Computed values

CF3 on an otherwise clean W(110) surface, molecular adsorption, coverage 0.88 nm⁻² by r²SCAN+rVV10 (remark: at best metastable, as a reacted form is lower in r2SCAN+rVV10) => total Bader charge summed over the adsorbate atoms, net of nuclear charge -0.72 e, work function change upon adsorption 0.02 eV, absolute net spin population of the adsorbate from Hirshfeld analysis 0.00 μB
MoO2Br2 adsorbate on the mixed molybdenum/nitrogen termination of beta-Mo2N(001) by optB88-vdW//rev-vdW-DF2 (remark: the same calculation in rev-vdW-DF2 missed its lab check) => adsorption energy ΔE_ads (exothermic negative) -5.53 eV, reaction energy to form it from solid molybdenum and gaseous HBr, H2O and H2 -6.50 eV
the aqueous cleavage of the Si-N bond of Si(NH2)2-NH in the ring Si(NH2)2NH(SiH2NH)2 (a cluster model of silicon nitride) by H3PO4, 3 further explicit waters, etchant at 1 mol/L, associative path by PBE0-D3(BJ)/SMD//B3LYP-D4 (remark: this method missed its lab check; in ωB97M-V/SMD it lies below a neighboring minimum, so is no barrier from that side) => ΔG of TS2 vs. separated reactants (H transfer, 25 °C) -29.4 kJ/mol
low-density a-InGaZnO4 model with ρ = 4.75 g·cm⁻³, O atom (bonded to 2 In and 1 Ga; 3.87 Å from the defect) at interstitial H (charge +1; as a hydroxyl; nearest metals Zn at 2.5 Å, In at 2.6 Å, Zn at 2.6 Å, In at 2.8 Å and In at 3.0 Å) by r²SCAN (remark: not checked against measurements; a learned potential made the glass; without the cell's charged background, about 0.2 eV higher per unit of positive charge; with the core hole its sign may differ) => initial-state O 1s core-level binding energy shift relative to the O average in the defect-free film -0.20 eV, O 1s binding energy shift without final-state effects, relative to the same atom in the absence of the defect -0.04 eV
F-terminated α-Al2O3(0001) (15.3 F/nm²), ligand transfer F* + SiHCl(CH3)2 → H* + SiFCl(CH3)2, which hands H to a top Al atom (originally bonded to 3 O and 3 F), surface unit cell of 1.37 nm² by HSE06-D3(BJ)//r²SCAN+rVV10 (remark: r2SCAN+rVV10 missed its lab check on barriers) => activation energy from the adsorbed state 2.97 eV, ETS relative to the separated reactants 2.58 eV, backward barrier from the adsorbed product state 2.37 eV, largest cumulative energy rise from any state to a later one on the reaction and desorption pathway 2.97 eV
1,2,4-triazole adsorbed on dried amorphous SiO2, with strained, exposed Si and 1.4 free OH per nm², molecular adsorption, coverage 0.69 nm⁻² by RPBE-D3//r²SCAN+rVV10 (remark: the same calculation in r2SCAN+rVV10 missed its lab check; one small patch, and a learned potential made the glass; the surface is metastable, as it has a lower form) => adsorbate binding energy Eb (more negative = stronger binding) -1.53 eV
T-phase (P4mm) PbTiO3 (001) layer between two grounded Pt (001) contacts, 25 cation planes thick, ending in PbO, fcc Pt strained to fit the film, abrupt single-domain model by PBEsol on r²SCAN+rVV10 geometries (remark: the same calculation in HSE06 missed its lab check) => conduction-band offset from the electrode Fermi level (P away from the interface) 1.05 eV, electron Schottky barrier height with polarization pointing toward the interface 0.73 eV, depth of the valence-band maximum below the electrode Fermi level (P away from the interface) 0.64 eV, φBp at the interface where P points from the film into the electrode 0.96 eV
reaction Ru(EtCp)2(g) + 37/3 O3(g) → Ru(s) + 14 CO2(g) + 9 H2O(g) by ωB97M(2) with measured sublimation enthalpies (remark: the same calculation in ωB97M-V missed its lab check) => enthalpy of reaction at 298 K -101.69 eV
atomic H on free-standing single-layer WS2, coverage of 0.72 × 10¹⁴ cm⁻² by r²SCAN+rVV10 => surface deformation energy 0.31 eV, interaction energy of the deformed adsorbate and surface -0.77 eV, nonlocal correlation contribution to the adsorption energy (dispersion) -0.03 eV, adsorption-induced change in zero-point energy 0.20 eV, top harmonic vibrational wavenumber of the adsorbate 1898 cm-1
bare ruthenium(0001) versus amorphous SiO2, OH coverage 4.1 nm⁻², initial uptake of tricarbonyl(1,3-cyclohexadiene)ruthenium after the inhibitor (dimethylamino)trimethylsilane (100 Pa; a layer with a one-molecule gap in each cell wherever it stays), precursor gas at 10 Pa by transition-state theory on r²SCAN+rVV10 (no better than guessing on published processes) (remark: this method missed its lab check on sticking probabilities; first steps on ideal surfaces, not a film's selectivity; one patch of a glass that a learned potential made; the limits are for a further step that takes 1 s or no time; the slab has a lower form; this approach missed its lab check on selectivity; uptake on Ru(0001) may be too high; uptake on SiO2 is rough) => lower bound on log10 of the ratio of uptake rates, Ru(0001) to SiO2, at 150 °C 17.5, lower bound on log10 of the ratio of uptake rates, Ru(0001) to SiO2, at 250 °C 15.0, upper bound for the uptake rate on Ru(0001) relative to that on SiO2, as log10, at 150 °C 20.1, upper bound for the uptake rate on Ru(0001) relative to that on SiO2, as log10, at 250 °C 19.6
monoclinic HfO2 in P21/c, Si on Hf's site next to interstitial N, charge +3, C1 symmetry by PBEsol at r²SCAN's lattice => mean separation of the defect's nitrogen atom from 2 neighbouring oxygen atoms 1.374 Å, mean separation of the defect's silicon atom from 3 neighbouring oxygen atoms 1.738 Å
gas-phase reaction W(vtms)(CO)5 → W(CO)5 + SiMe3(vinyl), vtms: vinyltrimethylsilane by r²SCAN-D4//PBE0-D3(BJ) (remark: this method missed its lab check) => bond dissociation enthalpy (BDE) at 298 K 141.8 kJ/mol